DFT results

Calculations on H interstitial in an Mo(110)-electroded amorphous Al₂O₃ stack (interface 1, 5.9 Å from the electrode's outer plane, in the amorphous Al₂O₃ film, 8.9×10¹³ /cm²) with LAK (remark: one site in one model; only one void was searched; not checked against measurements) yield an E_form (EF = electrode Fermi level, μ referenced to molecular H₂) of 0.53 eV.
With r2SCAN on HSE06 geometries, we obtain for a Cu atom occupying a Ti lattice site (Cu_Ti) in rutile O₂Ti (charge +2, spin 5/2, about C1 symmetry, nucleus: O with 2 Ti at 1.89 to 1.99 Å and 1 Cu at 1.96 Å, 1.96 Å from the atom with the most spin, mean of 2 alike) (remark: a lower, rearranged state exists) a ¹⁷O NQCC of -4.45 MHz and a N↑ − N↓ in the atom's Voronoi cell of 0.172 electrons.
Calculations on the gas-phase dissociative electron attachment e⁻ + EtOH → CH2OH + CH3⁻ (parent molecule: ethanol) with r2SCAN-D4//ωB97X-D3(BJ) (remark: not checked against measurements) yield a thermochemical onset at 0 K of 3.45 eV.
Calculations on one impact of a neutral 25 eV Ar atom on SiO₂ (amorphous, 1.4 free OH/nm²) (incident along the normal, on a line that passes 1.52 Å from O 3.6 Å below the top and 1.12 Å from O 6.3 Å below the top, slab at 0 K, at the moment of the greatest force on the projectile) with r²SCAN (remark: not checked against measurements; one trajectory, not a mean; a learned potential made the glass) yield a system potential energy measured from that of the unperturbed target and the free projectile of 15.14 eV.